Computed values

compound  symmetry  case  functional  remark  result
Si (001) (2×1 phase, H-capped elsewhere)  -  band of the bend of SiH bonded to Cl and two Si (mixed with the wag of SiH2 bonded to two Si; the lower in wavenumber of 2 such; one mode per cell) at the reacting site before the step Cl* + H* → HCl(g) (with one atom from each of two neighbouring top atoms that aren't dimerised (SiH-Cl and SiH-H); each site atom also has an outer H), in-plane cell area of 2.4 nm²  GGA-PBEsol  -  harmonic vibrational frequency 608 cm-1
quartz (silicon(IV) oxide)  P3₂21  pair made of an interstitial H atom and a substitutional S impurity at the O site (Hᵢ–S_{O}), charge +1, C1 symmetry, local vibrational mode: the highest of 2, mainly a stretch of S-H  PBEsol at r2SCAN's lattice  rough, as the stretch pulls hard on its neighbours  harmonic frequency 2168 cm-1